At the r2SCAN level, an In atom (bonded to 6 O; 3.00 Å from the defect) at interstitial H (charge -1; as a hydroxyl; nearest metals Ga at 2.5 Å, In at 2.7 Å, In at 3.0 Å, In at 3.0 Å and In at 3.3 Å) in amorphous multicomponent oxide with In, Ga and Zn cations in a mole ratio of 3:1:1 (remark: not checked against measurements; a learned potential made the glass; it may ionize in a larger cell; metals trap two of the electrons, and in HSE06 such forms are almost never as stable as charge +1; includes a lasting rearrangement of the glass; without the cell's charged background, about 0.2 eV higher per unit of positive charge; with the core hole its sign may differ) shows an initial-state In 1s binding energy relative to the average for indium in the defect-free film of -0.07 eV and an In 1s BE shift (initial state only, same atom, defective minus pristine) of -0.26 eV.
According to r2SCAN, an In atom (bonded to 4 O and 1 H; to 5 O without the defect; 2.23 Å from the defect) at an O vacancy holding one H (charge +1; as H on metal; the missing O was bonded to 3 In and 1 Ga; nearest metals In at 2.1 Å, Ga at 2.2 Å, In at 2.3 Å, In at 2.7 Å and Zn at 3.0 Å) in amorphous In-Ga-Zn oxide (In:Ga:Zn = 4:1:1) (remark: not checked against measurements; a learned potential made the glass; without the cell's charged background, about 0.2 eV higher per unit of positive charge; with the core hole its sign may differ) has an initial-state In 1s binding energy relative to the average for indium in the defect-free film of 0.33 eV and an In 1s BE shift (initial state only, same atom, defective minus pristine) of 0.38 eV.
According to r2SCAN, an In atom (bonded to 6 O; 3.40 Å from the defect) at an O vacancy holding two H (charge 0; as two H on metals; the missing O was bonded to 4 In; nearest metals In at 1.8 Å, In at 2.4 Å, In at 2.5 Å, In at 3.1 Å and In at 3.7 Å) in amorphous In2O3 (remark: not checked against measurements; a learned potential made the glass; with the core hole its sign may differ) has an initial-state In 1s binding energy relative to the average for indium in the defect-free film of -0.64 eV and an In 1s BE shift (initial state only, same atom, defective minus pristine) of -0.04 eV.
At the r2SCAN level, an In atom (bonded to 5 O; 3.72 Å from the defect) at an O vacancy (charge +2; the missing O was bonded to 4 In; nearest metals In at 2.2 Å, In at 2.5 Å, In at 2.6 Å, In at 2.6 Å and In at 3.7 Å) in amorphous multicomponent oxide with In, Ga and Zn cations in a mole ratio of 10:1:1 (remark: not checked against measurements; a learned potential made the glass; without the cell's charged background, about 0.2 eV higher per unit of positive charge; with the core hole its sign may differ) shows an initial-state In 1s binding energy relative to the average for indium in the defect-free film of 0.47 eV and an In 1s BE shift (initial state only, same atom, defective minus pristine) of 0.36 eV.